DFT results

Zn5S4Se [R3m] / DFT-PBEsol / lowest Γ-point phonon frequency excluding acoustic modes (imaginary reported as negative) 43.08 1/cm
CsK2Cl3 [P-3m1], at the lattice parameters of CsK2Br3 / DFT (r2SCAN) / lowest Γ-point phonon frequency excluding acoustic modes (imaginary reported as negative) 40.65 1/cm
FeSi-type ruthenium monosilicide [P213] / CHGNet 0.3.0 (machine-learned potential) / lowest Γ-point phonon frequency excluding acoustic modes (imaginary reported as negative) 50.46 1/cm
Ti4GeSiC2 [P-6m2] / DFT-PBEsol / lowest Γ-point phonon frequency excluding acoustic modes (imaginary reported as negative) 113.2 1/cm / phonon-limited basal-plane resistivity at 300 K 14.31 uOhm cm / c-axis electron-phonon resistivity at 300 K 26.27 uOhm cm / e-ph coupling constant 0.274 / electron mean free path (EMFP) at 300 K 8.945 nm